Simulation summary

Q: What does PBE give for the (10-12) SrAgAs surface (space group No. 194)?
A: The surface formation energy is 0.62 J m-2.

Task: estimate the PBEsol result for a 1.7 µm, 1×10¹⁵ cm⁻³ doped GaP layer.
Answer: energy relative to the constituent binaries 0.0 meV atom⁻¹